Calculated properties

adsorbed nickel cluster of 6 atoms on clean NiAl(110), unreacted adsorbed state by r²SCAN+rVV10 (remark: this method missed its lab check) -> energy of the heaped or upright form less the flat-lying form 0.20 eV
the gas-phase dissociation OCH3 → HCHO + H, parent molecule: methoxy radical by r²SCAN-D4//ωB97X-D3(BJ) (remark: not checked against measurements) -> bond dissociation energy (BDE) at 0 K 1.12 eV
β-Si₃N₄(0001) surface with 6.0 OH groups and 6.0 NH groups per nm², etch step (*N)2(*NH)SiF + HF(g) + HF(g) → (*N)(*NH)SiF2 + *NH + HF(g) (HF breaking the Si-N back bond (to *N), with a second HF as the proton's relay), 1.50 nm² surface cell by transition-state theory on HSE06-D3(BJ)//r²SCAN+rVV10 with a CCSD(T) cluster correction (remark: r2SCAN+rVV10 missed its lab check on barriers; the surface is metastable, as it has a lower form) -> log10(k/s⁻¹) for barrier crossing from the adsorbed state at 25 °C -9.0, log10(k/s⁻¹) for barrier crossing from the adsorbed state at 250 °C 0.0, log10(k/s⁻¹) for barrier crossing from the adsorbed state at 600 °C 4.7
amorphous Al2O3 with 7.2 OH per nm², reaction [C4H12NSi]* + Mo(CO)6 → [C4H12NSi]Mo(CO)5* + CO at a full inhibitor layer of bis(dimethylamino)dimethylsilane (bound by SiMe2(NMe2)2 + H* → SiC4H12N* + C2H7N; 1.8 per nm²), less one molecule per cell,, 1.11 nm² cell, gas at 10 Pa by transition-state theory on ωB97M-V//r²SCAN+rVV10 (remark: not checked against measurements; one patch of a glass that a learned potential made; the slab has a lower form; with estimated vibrations) -> log10 of the forward rate constant from the adsorbed state (s⁻¹) at 250 °C -3.2
(Zn, V)-codoped w-AlN with Zn on 4.17% and V on 2.08% of cation sites, zero external stress, random alloy modelled by one Al₄₅Zn₂VN₄₈ SQS, no domain walls by HSE06 hybrid DFT (remark: the same calculation in r2SCAN+rVV10 missed its lab check) -> d33 5.5 pm/V, d31 -2.2 pm/V, d15 -2.5 pm/V, film piezoelectric modulus d33,f under substrate clamping, along c 4.12 pm/V
ZnMe2 adsorbed on bare Ir(111), coverage 0.98 per nm², reacted: split into ZnCH3 (on Ir) and CH3 (on Ir), 1 Zn-C bond opened by r²SCAN+rVV10 -> Σq_Bader over the original adsorbate atoms 0.24 e, ΔΦ -0.28 eV
adsorbed SiCl₂F₂ on the Si-terminated (011) facet of PtSi (axes chosen so that b < a < c) by optB88-vdW//rev-vdW-DF2 (remark: the same calculation in rev-vdW-DF2 missed its lab check on binding energies) -> harmonic ΔG_ads at 200 °C, 10 Pa 0.77 eV, harmonic ΔG_ads at 300 °C, 10 Pa 1.00 eV, harmonic ΔG_ads at 400 °C, 10 Pa 1.24 eV
organosilicate glass (SiCOH) with 25% of the bridging O atoms replaced by CH₂ (Si₃₂C₁₆O₄₈H₃₂ supercell), reaction Si-O + HCl → Si-Cl + H-O of one molecule with one Si-O bond, min. found across such bonds by r²SCAN on r²SCAN+rVV10 geometries (remark: the same calculation in r2SCAN+rVV10 missed its lab check on reaction energies; the glass is a bond-switching model) -> reaction energy relative to the gas-phase molecule and the pristine glass (negative = exothermic) 0.27 eV
layer of adsorbed CH on the Al-terminated γ-TiAl(110) slab, surface cell area 1.37 nm² by rev-vdW-DF2 -> Φ(θ = 6.6 nm⁻²) 3.67 eV, mean Bader partial charge summed over each adsorbate, at 6.6 adsorbates per square nanometer -1.80 e
anatase TiO2 with 1 In for Ti and 1 F for O in 8 formula units, lowest arrangement found, stress-free, space group Cmm2, the ideal anatase cell's axes a ≤ b, single domain at 0 K and fixed strain by GGA-PBEsol (remark: the same calculation in r2SCAN+rVV10 missed its lab check) -> ⟨εs⟩ 52.2, static dielectric constant ε0 in the a direction 46.7, b-axis static dielectric constant 85.2, static relative permittivity along the c axis 24.8
free-standing Hf₀.₅Zr₀.₅O₂ slab (parent phase: tetragonal P42/nmc, orientation: (001), cation layers: 6), indices based on a 3.6 × 3.6 × 5.2 Å unit cell, layered Hf/Zr ordering, 1 adsorbed NH₃ per face, 26 Å² surface cell by r²SCAN+rVV10 (remark: not checked against measurements; the film left that phase as it relaxed, and what it became depends on the search) -> excess stress per surface in the direction of the 5.06 Å cell edge (positive values tensile) -3.60 N/m, half the slab's total excess 2D stress perpendicular to the 5.06 Å lattice vector (tensile positive) -2.21 N/m, excess shear stress per face along the 5.06 Å cell edge (absolute value) 4.72 N/m
a-Si₂N₂O with NH₂, OH and NH surface densities of 1.7, 3.4 and 3.4 nm⁻², reaction O-H* + AsH3 → O-AsH2* + H2, 10 Pa gas pressure, 1.18 nm² cell by transition-state theory on HSE06-D3(BJ)//r²SCAN+rVV10 (remark: r2SCAN+rVV10 missed its lab check on sticking probabilities; its edge-sharing tetrahedra may be unusually reactive; one patch of a glass that a learned potential made; the slab has a lower form; with estimated vibrations) -> log10 of the net rate per site in s⁻¹ at 150 °C, for this reaction in the absence of competing ones -24.9, log10 of the net rate per site in s⁻¹ at 250 °C, for this reaction in the absence of competing ones -19.9, log10 of the net rate per site in s⁻¹ at 350 °C, for this reaction in the absence of competing ones -16.6, log10 of the net rate per site in s⁻¹ at 450 °C, for this reaction in the absence of competing ones -14.1
the gas-phase dissociative ionization e⁻ + BBr3(CO) → BBr2(CO) + Br⁺ + 2 e⁻ by PBE0-D3(BJ)//ωB97X-D3(BJ) (remark: not checked against measurements) -> 0 K thermochemical limit for the reaction 14.38 eV
anatase titanium dioxide, W-for-Ti substitution (W_Ti), growth conditions chosen to minimise the dopant's formation energy, chemical potentials of 0 eV (W) and -3.7 eV (Ti) referenced to the elements by r²SCAN with HSE06 band edges (remark: not checked against measurements) -> E_f(q = +2, EF = E_VBM) -6.43 eV, formation energy (EF = Eg/2) -2.80 eV
gallium nitride (GaN), Pb-for-Ga substitution (Pb_Ga), ground-state structure at each charge state q by DD-r²SCAN (remark: not checked against measurements) -> P_min (q = -1, EF at VBM), lowest principal value of the elastic dipole tensor Pij (P > 0 for expansion) 19.0 eV, middle of the three eigenvalues of the elastic dipole P, charge state q = -1, Fermi level pinned at the VBM, P > 0 for expansion 19.0 eV, largest principal value of the elastic dipole tensor in charge state -1 with the Fermi level at the VBM (positive for lattice expansion) 24.3 eV
AlN(0001), with OH on three in four of the top Al atoms and H2O on the rest by HSE06//r²SCAN+rVV10 (remark: the slab has an unscreened polarization field; the surface is metastable, as it has a lower form; a thin slab's edges, which may be those of its other face) -> absolute VBM position (vacuum level = 0) -7.54 eV